Simulation summary

[ωB97M-V//ωB97X-D3(BJ)] TiOBr⁻(g) → TiO(g) + Br⁻(g) (remark: not checked against measurements): dissociation energy at 0 K = 2.25 eV
[ωB97M-V//ωB97X-D3(BJ)] gas-phase dissociation AlCl2(NHMe)⁻ → AlCl(NHMe)⁻ + Cl (remark: not checked against measurements): dissociation energy at 0 K = 3.90 eV